Within PET-MAD-S 1.6+D3(BJ) (machine-learned potential), In₃AlSe₁₀ (space group P1, triclinic) is found to have a bulk modulus B of 19 GPa. NiRuSi (space group Pnma, orthorhombic) was studied in GGA-PBEsol, where its bulk modulus B equals 261 GPa. Within MACE-MPA-0 (machine-learned potential), TaNb3Sn2O12 (space group P1) is found to have a bulk modulus B of 88 GPa. Within MACE-MPA-0 (machine-learned potential), Tl₄Pd₈PtNi₃ (space group I4/mmm, tetragonal) is found to have a bulk modulus B of 119 GPa. Within SevenNet-0 (machine-learned potential), AuPd₄ (space group Immm, orthorhombic) is found to have a bulk modulus B of 165 GPa. GaMn₄Hf₅ (space group P4/mmm, tetragonal) was studied in MACE-MPA-0 (machine-learned potential), where its bulk modulus B equals 128 GPa. Within MACE-MPA-0 (machine-learned potential), AlSc₃O₆ (space group Cmc2₁, orthorhombic) is found to have a bulk modulus B of 153 GPa. Within SevenNet-l3i5 (machine-learned potential), VHf₂Nb₃GeSi₂ (space group Amm2, orthorhombic) is found to have a bulk modulus B of 152 GPa. MgCa₃F₈ (space group Immm, orthorhombic) was studied in PBE0, where its bulk modulus B equals 73 GPa. Within GGA-PBEsol, In₂Pd₃La (space group P6₃/mmc, hexagonal) is found to have a bulk modulus B of 108 GPa. Cu₄Si₂Se₅S (space group Cm, monoclinic) was studied in PET-OMAD-S (machine-learned potential), where its bulk modulus B equals 75 GPa. Within SevenNet-l3i5+D3(BJ) (machine-learned potential), BiCa₂SbSe₄F₂ (space group Imma, orthorhombic) is found to have a bulk modulus B of 58 GPa. Within GGA-PBEsol, Mg3Zr2TaZn3Sn3 (space group P-1) is found to have a bulk modulus B of 93 GPa. Within GGA-PBEsol, RuMo₈ (space group I4/mmm, tetragonal) is found to have a bulk modulus B of 283 GPa. Within SevenNet-0 (machine-learned potential), Pt₄Ru₄Mo₄WTa₃ (space group Immm, orthorhombic) is found to have a bulk modulus B of 259 GPa. Mn₃Ti₂Si (space group P6₃/mmc, hexagonal) was studied in PET-OMat-S (machine-learned potential), where its bulk modulus B equals 188 GPa. Within PET-OMat-S (machine-learned potential), Zr2NiGe2 (space group C2/m) is found to have a bulk modulus B of 138 GPa. Within PET-MAD-S 1.6 (machine-learned potential), CsRbCu2F6 (space group I422) is found to have a bulk modulus B of 40 GPa. Within MACE-MPA-0 (machine-learned potential), GaCo₃Ti₂ (space group P3̄m1, trigonal) is found to have a bulk modulus B of 177 GPa. Within r²SCAN, GaZr₅HfSb₂ (space group Amm2, orthorhombic) is found to have a bulk modulus B of 119 GPa. Within PET-OMat-S (machine-learned potential), Hf₃Se (space group Cmcm, orthorhombic) is found to have a bulk modulus B of 119 GPa. Within rVV10, Sn₄Ga₃AlTe₄ (space group Pm, monoclinic) is found to have a bulk modulus B of 27 GPa. TiInO₂ (space group C2/m, monoclinic) was studied in r²SCAN, where its bulk modulus B equals 139 GPa. Within r²SCAN, ZnIr₄Fe (space group P4/mmm, tetragonal) (remark: not the ground state; doubtful) is found to have a bulk modulus B of 255 GPa.